Ta2LiNaSe4 (P-3m1) was studied in DFT-HSE06, where its calculated band gap equals 0.94 eV.
C9H11N3O2S (P-1) was studied in r2SCAN+rVV10, where its nearest neighbours (C–S) equals 1.70 Å.
Fe2Pd6Pt (P21/c) was studied in DFT-r2SCAN, where its volume equals 14.7 Å³/atom.
WTeO6 (Fm-3m) was studied in r2SCAN shifted to the HSE06 gap, where its onset of direct absorption at 10 per μm equals 4.60 eV, its direct absorption at 589 nm equals 0.00 per μm and its efficiency of an ideal solar cell 0.5 μm thick by direct absorption equals 0.0 %.
PdZn2O4 (P4_122) was studied in DFT-r2SCAN, where its gap slope with pressure equals 5.3 meV/GPa, its calculated gap slope with log volume equals -0.94 eV, its calculated least direct gap slope with log volume equals -1.26 eV and its hydrostatic bulk modulus equals 177 GPa.
Tl2CsIF2 (P2_1/m) was studied in r2SCAN+rVV10 shifted to the HSE06 gap, where its refractive index at 589 nm (along b) equals 2.04, its refractive index at 589 nm (at 37° from a) equals 2.08 and its refractive index at 589 nm (at 47° from c) equals 2.18.
W4AlS8 (F-43m) was studied in DFT-r2SCAN, where its colour CIELAB (L*) equals 67, its colour CIELAB (a*) equals -2, its colour CIELAB (b*) equals -2 and its colour CIELAB (C*) equals 3.
Within DFT-r2SCAN, LiCmTiO4 (P4/nmm) is found to have a calculated band gap of 1.89 eV.
stillwellite-type barium borophosphate was studied in r2SCAN with spin–orbit coupling, where its valence spin splitting equals 0.00 meV and its conduction spin splitting equals 0.00 meV.
Within r2SCAN+U, BaMg30NiO32 (P4/mmm) is found to have a mean Bader basin volume (Ba) of 18.0 Å³, a mean Bader basin volume (Mg) of 4.6 Å³, a mean Bader basin volume (Ni) of 8.6 Å³ and a mean Bader basin volume (O) of 14.3 Å³.
Within DFT-r2SCAN, Na3SbBO7P (P2_1/m) is found to have a nearest neighbours (B–O) of 1.33 Å, a nearest neighbours (P–O) of 1.50 Å, a nearest neighbours (Sb–O) of 2.02 Å and a nearest neighbours (Na–O) of 2.29 Å.
Within r2SCAN+rVV10, C8H7ClFNO (Cc) is found to have an elastic constant (C44) of 5.7 GPa, an elastic constant (C55) of 6.6 GPa, an elastic constant (C66) of 12.9 GPa, an elastic constant (C15) of 1.4 GPa, an elastic constant (C25) of 2.0 GPa and an elastic constant (C35) of 5.0 GPa.